| crystal | case | functional | remark | enthalpy at 298 K relative to the separated reactants [kJ/mol] |
|---|---|---|---|---|
| the product complex of the gas-phase abstraction CoH(PF3)4 + OH → Co(PF3)4 + H2O | doublet | ωB97M-V//ωB97X-D3(BJ) | not checked against measurements | -236.7 |
| product adduct in the gas-phase ligand-exchange reaction of WOF4 with Al(C2H5)3 to give WO(C2H5)F3 and Al(C2H5)2F | 2S+1 = 1 | ωB97M-V//ωB97X-D3(BJ) | not checked against measurements | -183.8 |
| gas-phase oxidative-addition intermediate (reactants RuH2(PF3)3 + SiH4, product RuH3(SiH3)(PF3)3) | total spin 0, having both the existing and the new bonds | r²SCAN-D4//ωB97X-D3(BJ) | not checked against measurements | -124.3 |
| reactant complex of the gas-phase reaction Si(CH3)2(N(CH3)2)2 + Si(NH2)(OSiH3)3 → Si(CH3)2(NH2)(N(CH3)2) + Si(OSiH3)3(N(CH3)2) | singlet; second reactant: a molecular model of an amino group on oxide; surface modeled: silicon oxynitride | PW6B95-D3(BJ)//ωB97X-D3(BJ) | not checked against measurements | -29.4 |
| the reactant complex of the gas-phase protolysis Ru(acac)2(CO)2 + HCOOH → Ru(HCOO)(acac)(CO)2 + Hacac | singlet; Hacac: acetylacetone (enol), acac: acetylacetonate | r²SCAN-D4//ωB97X-D3(BJ) | not checked against measurements | -48.5 |
| product complex of the gas-phase protolysis TaCp(CO)4 + HCl → TaCl(CO)4 + CpH | 2S+1 = 1 | ωB97M-V//ωB97X-D3(BJ) | not checked against measurements | 1.7 |
| complex between the products SiH3OOH and HN(CH3)2 of the gas-phase SiH3N(CH3)2 + H2O2 protolysis | 2S+1 = 1 | PBE0-D3(BJ)//ωB97X-D3(BJ) | not checked against measurements | -71.5 |
| encounter complex for gas-phase conversion of MoF5 and SiH2Cl2 into MoHF4 and SiHCl2F by ligand exchange | spin doublet | ωB97M-V//ωB97X-D3(BJ) | not checked against measurements | -32.2 |
| the product complex of the gas-phase ligand exchange WO(CH3)3Cl + Al(CH3)3 → WO(CH3)4 + Al(CH3)2Cl | singlet | r²SCAN-D4//ωB97X-D3(BJ) (ωB97X-V for some structures) | not checked against measurements | -130.2 |
| the product complex of the gas-phase ligand exchange Ru(CH3)F4 + Al(CH3)3 → Ru(CH3)2F3 + Al(CH3)2F | quartet | PBE0-D3(BJ)//ωB97X-D3(BJ) | not checked against measurements | -258.2 |
| reactant complex of the gas-phase reaction Mo(MeCp)(CO)(NO) + Si(OH)(CH3)(OSiH3)2 → MoH(OSi(CH3)(OSiH3)2)(MeCp)(CO)(NO) | singlet; second reactant: a molecular model of a silanol beside a methyl; surface modeled: a low-k organosilicate | r²SCAN-D4//ωB97X-D3(BJ) | not checked against measurements | -174.8 |
| intermediate of the gas-phase reaction Ru(C2H5)Cp(CO)2 + C6H5OH → Ru(OC6H5)Cp(CO)2 + C2H6 | singlet, whose only reacting bonds are the old Ru-C and the new H-C, off the path; second reactant: a molecular model of a phenolic hydroxyl; surface modeled: an oxidised carbon mask, or a resist | ωB97M-V//ωB97X-D3(BJ) | not checked against measurements | 144.3 |
| the reactant complex of the gas-phase protolysis Ti(CH3)Cl3 + CH3OH → Ti(CH3O)Cl3 + CH4 | singlet | r²SCAN-D4//ωB97X-D3(BJ) | not checked against measurements | -43.1 |
| reactant complex for gas-phase oxidative addition of SiH2Cl2 to IrCl3 to give IrH(SiHCl2)Cl3 | on the triplet surface | r²SCAN-D4//ωB97X-D3(BJ) | not checked against measurements; strong spin-orbit coupling is left out | -53.0 |
| gas-phase pre-insertion complex of ReCl5 and SiCl2 leading to Re(SiCl3)Cl4 | on the triplet surface | PW6B95-D3(BJ)//ωB97X-D3(BJ) | not checked against measurements; strong spin-orbit coupling is left out | -53.8 |
| reactant complex of the gas-phase addition Nb((CH3)3CN)(N(CH3)2)3 + BCl3 → Nb(BCl2NC(CH3)3)(N(CH3)2)3Cl | 2S+1 = 1 | r²SCAN-D4//ωB97X-D3(BJ) | not checked against measurements | -169.3 |